DFT results

crystal; system; theory; remark; result
polar orthorhombic (Pca21) ZrO2 with Zn on 3.12% of the cation sites and compensating vacancies on 1.56% of the O sites; (001) film at +2% biaxial strain, one quasi-random Zr31ZnO63 cell; r2SCAN+rVV10; not checked against measurements; "mean static permittivity (at fixed strain) 27.3; static permittivity normal to the film (at fixed strain) 29.4; mean optical permittivity 4.99; static permittivity along the long axis a (at fixed strain) 22.0; static permittivity along b (at fixed strain) 30.6; static permittivity along the polar axis c (at fixed strain) 29.4"
Si2Cl6* → 2 SiCl3* on Ta-precovered, Si-terminated TaSi2(10-12) (17.7 Ta nm⁻²); 1.53 nm² cell; optB88-vdW//rev-vdW-DF2; "the same calculation in rev-vdW-DF2 missed its lab check on clean surfaces' barriers; the layer has a lower arrangement that the search missed; only an estimate, as no saddle converged; a reactant or product has no intact minimum; it binds differently on the clean surface"; energy of the transition state less that on the clean surface, both relative to the gas -1.91 eV
antipolar Pbca Hf0.5Zr0.5O2 co-doped with 6.25% La and 3.12% Ce on the cation sublattice and charge-compensated by 1.56% vacancies on the O sublattice; stress-free, one quasi-random Zr15Hf14La2CeO63 cell; r2SCAN meta-GGA; not checked against measurements; energy relative to the polar Pca21 phase -4.1 meV per formula unit
6-layer MoS2 in the AbA CaC AbA BcB CaC AbA stacking sequence; sites lettered from the bottom, anions in capitals; r2SCAN+rVV10; not checked against measurements; "share of the valence band maximum on layer 6 from the bottom 15 %; conduction band minimum relative to the vacuum above (at K) -4.611 eV; share of the conduction band minimum on layer 1 from the bottom 0.00 %; share of the conduction band minimum on layer 2 from the bottom 100 %; share of the conduction band minimum on layer 3 from the bottom 0.00 %; share of the conduction band minimum on layer 4 from the bottom 0.00 %"
reaction TiF4(g) + 4 SiH3CH3(g) → TiSi2(s) + 2 SiF2(g) + 4 H2(g) + 4 CH4(g); -; ωB97M-V with measured sublimation enthalpies and rev-vdW-DF2's formation energy of the solid; this method missed its lab check; reaction enthalpy at 298 K -0.23 eV
substitutional H at a site 2.5 Å below the Cu(110) surface; H sits at the side of the vacancy, whose formation is included; rev-vdW-DF2; -; "height of H above the clean surface's top atoms -3.62 Å; displacement of H from the lattice site 1.64 Å; distance from H to the nearest Cu 1.80 Å; Bader charge of H -0.20 e; largest displacement of a host atom 0.21 Å"
silicon-rich a-SiN:H ([H] = 13 at.%, cell composition Si52N56H16); reaction Si-H + HCl → Si-Cl + H2 of one molecule with one Si-H bond, at one 1.5 Å bond picked for a low transition state and for a low product, with the attacked Si bonded to 1 H, 2 N and 1 Si, and the leaving H to 1 Si; transition-state theory on r2SCAN+rVV10; "not checked against measurements; the glass is a bond-switching model; no tunnelling or back reaction"; log10 of the prefactor in s⁻¹ (including the zero-point term, 900 °C) 13.5
S substituting for Si at the coincidence interface of tetragonal MoSi2(110) with N-terminated TiN(111); one solute atom per 0.71 nm², matched at 4:9 surface cells, rotated by 0.1°, TiN strained by 0.9% and 0.6%; DFT (PBEsol); "not checked against measurements; an idealized interface, with no sites tried inside the TiN"; segregation energy from a substitutional site in bulk MoSi2 (negative if bound) (most stable site) -1.42 eV
the aqueous cleavage of the Ge-Si bond of GeH(OH)2-SiH3 (a cluster model of SiGe) by NH2O⁻; 3 further explicit waters, etchant at 1 mol/L, associative path; LC-ωPBE-D3(BJ)/SMD//B3LYP-D4; "this method missed its lab check; the change with temperature is unreliable; ωB97M-V's barriers for Ge and SiGe are far above those from measured etch rates"; log10 of the Eyring rate per bond in s⁻¹ (80 °C, 1 mol/L of etchant) -3.8
reaction H2* + Cl* → HCl* + H* on Si-terminated CoSi2(111) precovered with 9.9 Cl per nm²; 1.12 nm² cell; optB88-vdW//rev-vdW-DF2; "the same calculation in rev-vdW-DF2 missed its lab check on clean surfaces' barriers; the surface itself rearranges; the layer rearranges into a lower form than its reference; the layer has a lower arrangement that the search missed; the barrier may be too high, as the path starts above the reactants' lowest state; may include a further rebuilding of the surface"; "activation barrier from the separately adsorbed reactants 2.53 eV; reverse activation barrier from the separately adsorbed products 2.63 eV"
bare hexagonal La2O3(0001); ordered monolayer of the carboxylic acid C13H26O2 (R-COOH → RCOO* + H*, R = dodecyl, H* on a surface anion), 4.99 molecules per nm², 2 per cell; rev-vdW-DF2; "this kind of calculation missed its lab check; includes a rearrangement of the surface"; monolayer thickness (from the uncoated surface's top atom to the molecules', not counting H) 13.8 Å
the gas-phase ion-pair formation e⁻ + PtCl2(tmeda) → PtCl(tmeda)⁺ + Cl⁻ + e⁻; tmeda: tetramethylethylenediamine; ωB97M-V//ωB97X-D3(BJ); not checked against measurements; thermochemical threshold energy at 0 K 6.38 eV